Computed values

r²SCAN run on Nb₃Se₂S₄ [P4₂/n, tetragonal] finished: density ρ = 4.85 g/cm³, energy above the convex hull of competing phases = 181 meV/atom, cohesion energy = 4.98 eV/atom, density of states at the Fermi level = 0.37 per eV per atom
r2SCAN+rVV10 run on BiIn2O3F3 [P21212] finished: density ρ = 7.61 g/cm³, cohesion energy = 4.34 eV/atom
r²SCAN run on RbTiVS4 [Cm] finished: density ρ = 3.12 g/cm³, energy above the convex hull of competing phases = 17 meV/atom, cohesion energy = 4.59 eV/atom
GGA-PBEsol run on Hf₃Zr₇TlC₉Sb [P3m1, trigonal] finished: density ρ = 8.99 g/cm³, energy above the convex hull of competing phases = 40 meV/atom, density of states at the Fermi level = 0.29 per eV per atom
r²SCAN run on LaRu₂B₂ [Fddd, orthorhombic] finished: density ρ = 7.97 g/cm³, energy above the convex hull of competing phases = -64 meV/atom, cohesion energy = 6.37 eV/atom, density of states at the Fermi level = 0.38 per eV per atom
r2SCAN+rVV10 run on In₃Al₃SiS₈ [C2, monoclinic] finished: density ρ = 3.29 g/cm³, energy above the convex hull of competing phases = 48 meV/atom, cohesion energy = 4.15 eV/atom
r2SCAN+rVV10 run on chromatite (CaCrO₄) finished: density ρ = 3.22 g/cm³, energy above the convex hull of competing phases = -167 meV/atom, cohesion energy = 5.46 eV/atom [experiment: density 3.12 g/cm³]
r2SCAN+rVV10 run on RbLiSn2 [R-3m] finished: density ρ = 4.22 g/cm³, cohesion energy = 2.68 eV/atom, density of states at the Fermi level = 0.066 per eV per atom
r²SCAN run on ScNiGe3 [Cmmm] finished: density ρ = 6.34 g/cm³, energy above the convex hull of competing phases = 39 meV/atom, cohesion energy = 4.53 eV/atom, density of states at the Fermi level = 0.27 per eV per atom
r²SCAN run on LiIrGa2 [Fm-3m] finished: density ρ = 10.27 g/cm³, cohesion energy = 4.13 eV/atom, density of states at the Fermi level = 0.356 per eV per atom
r²SCAN run on Ac₄Ti₃O₁₂ [P6₃, hexagonal] finished: density ρ = 8.22 g/cm³, energy above the convex hull of competing phases = 33 meV/atom, cohesion energy = 6.89 eV/atom
r²SCAN run on Er₃Pt₄ [R3̄, rhombohedral] finished: density ρ = 15.41 g/cm³, energy above the convex hull of competing phases = -10 meV/atom, density of states at the Fermi level = 0.33 per eV per atom
r²SCAN run on TaMoGaB3 [Cmcm] finished: density ρ = 10.13 g/cm³, energy above the convex hull of competing phases = 38 meV/atom, cohesion energy = 6.35 eV/atom, density of states at the Fermi level = 0.25 per eV per atom
r²SCAN run on CaTiN2 [I-42d] finished: density ρ = 3.37 g/cm³, energy above the convex hull of competing phases = 80 meV/atom, cohesion energy = 5.65 eV/atom
r²SCAN run on Mg₈FeGa₈Al₇O₃₂ [C2, monoclinic] finished: density ρ = 4.60 g/cm³, energy above the convex hull of competing phases = 6 meV/atom, cohesion energy = 5.56 eV/atom
r²SCAN run on Ru₅Si₄ [Pnma, orthorhombic] finished: density ρ = 9.01 g/cm³, energy above the convex hull of competing phases = 6 meV/atom, cohesion energy = 6.15 eV/atom, density of states at the Fermi level = 0.33 per eV per atom